| crystal | symmetry | theory | shear modulus [GPa] | Young's modulus [GPa] |
|---|---|---|---|---|
| C15 HfW2 | - | PBEsol | 98 | 258 |
| alpha-GeSe | Pnma, no. 62 | r²SCAN+D4 | 20 | 47 |